First-principles data

DFT-r2SCAN predicts that V6Cr5Ir in No. 71 has a magnetic moment at the Ir site of 0.24 μ_B.

r2SCAN+rVV10 predicts that Ba2InBiAs in No. 11 has a magnetic moment at the In site of 0.03 μ_B.

r2SCAN+rVV10 gives Fe2NbSe3 in P21/m a magnetic moment at the Nb site of -0.56 μ_B.

DFT-r2SCAN predicts that Ta4FeRh in No. 124 has a magnetic moment at the Ta site of -0.08 μ_B, a magnetic moment at the Fe site of 1.39 μ_B and a magnetic moment at the Rh site of -0.04 μ_B.

DFT-r2SCAN gives Ti6Zn2CN in No. 225 a magnetic moment at the Ti site of 0.06 μ_B.

DFT-r2SCAN predicts that TlGdP4O12 in No. 15 has a magnetic moment at the Gd site of 6.89 μ_B.

DFT-r2SCAN gives CuAlCr4Se8 in No. 216 a magnetic moment at the Cu site of -0.09 μ_B and a magnetic moment at the Cr site of 2.92 μ_B.

DFT-r2SCAN predicts that SrIrZnGa2 in P4/mmm has a magnetic moment at the Sr site of 0.06 μ_B and a magnetic moment at the Ir site of 0.10 μ_B.

DFT-r2SCAN predicts that CoPdAs6 in No. 12 has a magnetic moment at the Co site of 0.32 μ_B and a magnetic moment at the Pd site of 0.05 μ_B.

r2SCAN+rVV10 gives Ni2CrSe6 in No. 12 a magnetic moment at the Ni site of 0.08 μ_B and a magnetic moment at the Cr site of 2.73 μ_B.

DFT-r2SCAN gives Cu2MnSbS4 in No. 121 a magnetic moment at the Cu site of -0.04 μ_B, a magnetic moment at the Mn site of 4.00 μ_B and a magnetic moment at the S site of -0.07 μ_B.

r2SCAN+U predicts that Mn3Fe2Cr(PO4)6 in P1 has a magnetic moment at the Cr site of 2.35 μ_B.

r2SCAN+rVV10 gives KAgPuCl5 in No. 15 a magnetic moment at the Pu site of 4.70 μ_B.

DFT-r2SCAN predicts that LaMn2Ir3 in P6/mmm has a magnetic moment at the La site of -0.06 μ_B and a magnetic moment at the Mn site of 3.49 μ_B.

r2SCAN+U predicts that LiCrV(PO4)2F2 in P1 has a magnetic moment at the Cr site of 2.40 μ_B and a magnetic moment at the V site of 0.81 μ_B.

DFT-r2SCAN gives CsCl-type GdZn a magnetic moment at the Gd site of 7.30 μ_B and a magnetic moment at the Zn site of 0.04 μ_B.